Crystal; Symmetry; Case; Method; Speed of sound (shear waves, polycrystal) [km/s]; Elastic-constant Debye temperature T_D [K]
B4SbAs2P; P-42m, tetragonal; -; DFT-PBE; 4.835; 649.5
ThAu; Cmcm, orthorhombic; lattice parameters set to ThRh values; DFT-r2SCAN; 1.175; 139.4